First-principles data

Calculations on sphalerite-type Al0.83Sc0.17N with Gd occupying 16.7% of the cation sublattice (stress-free, one quasi-random Al32Sc8Gd8N48 cell) with r²SCAN+rVV10 (remark: not checked against measurements) yield an energy relative to the wurtzite phase of 98.6 meV per formula unit.